Simulation summary

B4C (Cm, #8), Ta interstitial defect, chemical potentials referenced to the elemental phases / rev-vdW-DF2 with HSE06 band edges (remark: a lower state may be missing; not checked against measurements) / formation energy with the Fermi level at midgap 7.10 eV / most stable charge state with the Fermi level at midgap 1 e
cuprite (Cu2O), Ti interstitial defect, chemical potentials referenced to the elemental phases / r2SCAN with HSE06 band edges (remark: a lower state may be missing; not checked against measurements) / formation energy with the Fermi level at midgap 0.47 eV / most stable charge state with the Fermi level at midgap 2 e
3C-SiC, Ta atom occupying a Si lattice site, chemical potentials referenced to the elemental phases / r2SCAN with HSE06 band edges (remark: not checked against measurements) / formation energy with the Fermi level at midgap 1.88 eV / most stable charge state with the Fermi level at midgap 1 e
alpha-As2Te3, Ga atom occupying an As lattice site, 4i lattice site bonded to 6 Te, mean bond length 2.88 Å, formation energies referenced to the elements in their standard phases / r2SCAN+rVV10 with HSE06 band edges (remark: not checked against measurements) / formation energy with the Fermi level at midgap -0.42 eV / most stable charge state with the Fermi level at midgap 0.00 e
polar orthorhombic HfO2 (Pca2_1, #29), Y atom occupying a Hf lattice site, chemical potentials referenced to the elemental phases / r2SCAN with HSE06 band edges (remark: not checked against measurements) / formation energy with the Fermi level at midgap 0.50 eV / most stable charge state with the Fermi level at midgap -1 e
cubic diamond (C), Sb on a lattice site, chemical potentials referenced to the elemental phases / r2SCAN with HSE06 band edges (remark: not converged with the cell's size; not checked against measurements) / formation energy with the Fermi level at midgap 14.92 eV / most stable charge state with the Fermi level at midgap 1 e
2H-MoS2 (P63/mmc), interstitial Ti, with the pure elements as reservoirs / r2SCAN+rVV10 with HSE06 band edges (remark: a lower state may be missing; not checked against measurements) / formation energy with the Fermi level at midgap 0.32 eV / most stable charge state with the Fermi level at midgap 2 e
monoclinic ZrO2 (P21/c), Cu on Zr's site, with the pure elements as reservoirs / r2SCAN with HSE06 band edges (remark: not checked against measurements) / formation energy with the Fermi level at midgap 9.80 eV / most stable charge state with the Fermi level at midgap -2 e
diamond-cubic Ge (Fd-3m), In on Ge's site, with the pure elements as reservoirs / HSE06 (remark: an unsure finite-size correction; not checked against measurements) / formation energy with the Fermi level at midgap 0.64 eV / most stable charge state with the Fermi level at midgap -1 e / E_form at the VBM (q = 0) 0.93 eV / E_form at the VBM (q = -1) 1.01 eV
Ge4Se3S (P-1, #2), Cu atom occupying a Ge lattice site, ordered alloy, 2i site coordinated by 1 S and 2 Se, average bond length 2.53 Å, elemental reservoirs / rev-vdW-DF2 with HSE06 band edges (remark: not checked against measurements) / formation energy with the Fermi level at midgap 0.45 eV / most stable charge state with the Fermi level at midgap -1 e
tetragonal SnO, Li interstitial defect, chemical potentials referenced to the elemental phases / r2SCAN+rVV10 with HSE06 band edges (remark: an unsure finite-size correction; a lower state may be missing; not checked against measurements) / formation energy with the Fermi level at midgap 0.01 eV / most stable charge state with the Fermi level at midgap 1 e
zincblende AlAs, Si interstitial defect, chemical potentials referenced to the elemental phases / rev-vdW-DF2 with HSE06 band edges (remark: a lower state may be missing; not checked against measurements) / formation energy with the Fermi level at midgap 3.45 eV / most stable charge state with the Fermi level at midgap 2 e
GaSb-I, Cu interstitial defect, chemical potentials referenced to the elemental phases / r2SCAN+rVV10 with HSE06 band edges (remark: an unsure finite-size correction; a lower state may be missing; not checked against measurements) / formation energy with the Fermi level at midgap 1.49 eV / most stable charge state with the Fermi level at midgap 1 e
HfZrO4 (Cmmm, #65), Au atom occupying a Zr lattice site, chemical potentials referenced to the elemental phases / rev-vdW-DF2 with HSE06 band edges (remark: not checked against measurements) / formation energy with the Fermi level at midgap 11.03 eV / most stable charge state with the Fermi level at midgap -1 e
trigonal Te (P3_121, #152), P interstitial defect, chemical potentials referenced to the elemental phases / HSE06 (remark: an unsure finite-size correction; a lower state may be missing; not checked against measurements) / formation energy with the Fermi level at midgap 2.32 eV / most stable charge state with the Fermi level at midgap -1 e / E_form at the VBM (q = +1) 1.99 eV / E_form at the VBM (q = 0) 2.34 eV / E_form at the VBM (q = -1) 2.68 eV
ZB InAs, K atom occupying an In lattice site, chemical potentials referenced to the elemental phases / HSE06 (remark: not converged with the cell's size; not checked against measurements) / formation energy with the Fermi level at midgap 2.75 eV / most stable charge state with the Fermi level at midgap 0.00 e / E_form at the VBM (q = 0) 2.75 eV